{"formula": "Ge1 Sb2 Se1 Te3", "case": "atomically thin sheet, uniaxial strain of +0.5% parallel to the shortest primitive vector", "xc": "LDA", "remark": "doubtful: the gap is so narrow that the bands may be inverted", "electron effective mass [electron masses]": 0.10}
{"formula": "WS2", "sg": "P63/mmc", "case": "+1.5% uniaxial strain along [1-100]", "xc": "LDA", "remark": "doubtful", "electron effective mass [electron masses]": 0.50}